Simulation summary

| compound | space group | system | functional | remark | result |
|---|---|---|---|---|---|
| Hf4S4TeSe3 | - | two-dimensional structure | r2SCAN | - | ΔHf -1.6 eV atom⁻¹ |
| Au2Cu4Sn5Bi | P3m1 | neutral Cu vacancy (next to 3 Bi, 2 Cu and 3 Sn), 36-atom cell, from the pure elements | SOGGA | doubtful: it includes the strain energy of another functional's geometry | E_form 0.3 eV |
| In2SnTe | I-42d | Cd substituting for In, 1 in 16 | r2SCAN | - | length of lattice vector a 6.642 Å; c-axis lattice parameter 13.23 Å; mean dopant–neighbour distance over the 4 closest atoms 2.850 Å; volume change per atom -0.813 % |
| TaNbCrFe | P4mm | (110) surface plane, 4.3 Å thick | r2SCAN | - | WF 4.5 eV |
| FeCoPt4Ni4 | P4mm | - | HSE06 | doubtful: it includes the strain energy of another functional's geometry | ΔHf -0.3 eV atom⁻¹ |
| Rb4Hg2O | C2/m | - | MACE-MPA-0 (machine-learned potential) | - | volume per atom 44 A^3/atom |
| monoclinic In2Ge2O7 | - | Be at the In position, on 1 of 6 sublattice sites | r2SCAN | - | length of lattice vector a 6.324 Å; unit cell dimension b 9.029 Å; c-axis lattice parameter 4.908 Å; mean dopant–neighbour distance over the 6 closest atoms 2.096 Å; volume change per atom -3.443 % |
| Sc2InSe | R-3m | - | LDA | - | DOS within ~0.4 eV of EF 0.525 states/eV per atom |
| Y2RuAgC | P4/mmm | Zr at the Y position, on 1 of 12 sublattice sites | r2SCAN | - | length of lattice vector a 4.958 Å; c-axis lattice parameter 3.873 Å; mean dopant–neighbour distance over the 2 closest atoms 2.377 Å; volume change per atom -1.239 % |
| Ti2InN | P63/mmc | B at the N position, on 1 of 8 sublattice sites | r2SCAN+SOC | - | ΔE_sub 2.3 eV |
| Hf4Nb2Al3C3 | C2/c | - | r2SCAN | - | length of lattice vector a 9.628 Å; unit cell dimension b 5.562 Å; c-axis lattice parameter 14.50 Å; conventional unit-cell parameter β 102.8 ° |
| BaTiF6 | R-3m | (11-20) surface plane, 11.1 Å thick | HISS+SOC | - | ionization potential (IP) 11.6 eV |
| GaAl2P3 | Cmc21 | (010) surface plane, 10.0 Å thick | HISS+SOC | - | theoretical lowest direct bandgap 2.853 eV |
| Al3B2As5 | R3m | (11-20) surface plane, 7.5 Å thick | HSE06 | - | theoretical lowest direct bandgap 1.657 eV |
| ZnIn2SSe3 | P1 | I at the Se position (site 2 of 3), on 1 of 15 sublattice sites | PBEsol | - | ΔE_sub 1.1 eV |
| SrLaCoH6 | F-43m | (110) surface, 7.7 Å film | PBEsol+SOC | - | WF 2.9 eV |